Simulation summary

In experiments on MgO (Fm-3m), the mean surface energy is 1 J/m² (298 K, in vacuum). GGA-PBE gives the wurtzite MgO(112̄0) surface (film thickness 8.3 Å) a specific surface energy of 1.33 J m-2.